N on P's site next to interstitial H in zinc-blende InP (F-43m) (charge +1) was studied in DFT (r2SCAN) (remark: such values missed their lab check, which had only other elements; one k-point can split like atoms by about 0.3 eV), where its initial-state In 3d binding-energy shift from the perfect crystal (mean over 3 atoms 2.4 Å from the defect's centre) equals 0.48 eV, its initial-state In 3d binding-energy shift from the perfect crystal (one atom 3.1 Å from the defect's centre) equals 0.89 eV, its initial-state P 2p binding-energy shift from the perfect crystal (mean over 4 atoms 4.1 Å from the defect's centre) equals 0.26 eV, its initial-state P 2p binding-energy shift from the perfect crystal (mean over 3 atoms 4.2 Å from the defect's centre) equals 0.44 eV and its initial-state P 2p binding-energy shift from the perfect crystal (mean over 3 atoms 4.3 Å from the defect's centre) equals 0.16 eV.